Calculations on a free-standing 2D crystal of MgP2SnS6 (isotropic in-plane strain of +1.6%) with GLLB-SC yield a hole mass (harmonic mean over directions) of 0.926 m_e.
With DFT-PBE, we obtain for orthorhombic B2Al2P3As (Amm2, #38) a density of 3.041 g/cm³, a mean distance to the nearest neighbour of 2.141 Å, a lattice constant a of 3.531 Å, a lattice constant b of 7.111 Å, a lattice constant c of 10.59 Å and a mean distance from the B site to its 4 nearest neighbours of 2.088 Å.
With PBE+D3(BJ), we obtain for rhombohedral Cd2AsI (R3m, #160) (remark: doubtful) an elastic constant C44 of 2.43 GPa and a Poisson's ratio (Hill average) of 0.392.
With PBE+SOC, we obtain for trigonal Ga2AlNAs2 (P3m1, #156) (remark: doubtful: it includes the strain energy of another functional's geometry) an energy of formation of -0.26 eV/atom.
With PET-OMat-S (machine-learned potential), we obtain for Cr3Fe3Sn2 (P-6m2) (remark: without LO-TO splitting) a top optical phonon of 267 cm-1.
With SevenNet-l3i5+D3(BJ) (machine-learned potential), we obtain for hexagonal AlB3N4 (P-6m2, #187) (remark: doubtful: it relaxed to a cell whose proportions differ from the given one's by over 8%) a volume of 11.7 Å³/atom.
Calculations on trigonal YSc2N3 (P-3m1, #164) with PET-MAD-S 1.6 (machine-learned potential) yield a lowest optical phonon at the zone centre (negative if imaginary) of 148.4 cm⁻¹.
Calculations on trigonal CeOTe (P3m1, #156) (under biaxial strain of +0.8% in the (11-20) plane) with DFT-PBE (remark: doubtful) yield a density of states within about 0.2 eV of the Fermi level of 0.730 states/eV per atom and a spin polarisation near the Fermi level of 30.88 %.
With Tersoff (force field), we obtain for orthorhombic GeSi2 (Imma, #74) (under 6 GPa) (remark: without LO-TO splitting) a top optical phonon of 575 cm-1.
With HSE06@PBE, we obtain for a free-standing 2D crystal of MgSn2O3 (+1% uniaxial strain along the shortest lattice vector) a computed band gap of 3.19 eV.
Calculations on orthorhombic K2TaNbO6 (Amm2, #38) (under biaxial strain of -0.75% in the (001) plane) with DFT-HSE06 yield a computed band gap of 3.18 eV. As measured, unstrained KTa0.5Nb0.5O3 (alloy) has a band gap of 3.6 eV.
Calculations on CsCl-type MnHg with DFT-PBE yield a density of states within about 0.4 eV of the Fermi level of 0.609 states/eV per atom and a largest spin moment on one atom of 3.818 μB. Measurements on it find an ordered moment of 3.7 μB (powder, for Mn, neutron diffraction).